According to HSE06, Rh2CoNi5Ag4 [P1] (remark: doubtful: it includes the strain energy of another functional's geometry) has a mixing enthalpy with respect to Cm RhCo$_{3}$Ag$_{2}$ and Cm RhNi$_{3}$Ag$_{2}$ of -2.814 meV atom⁻¹.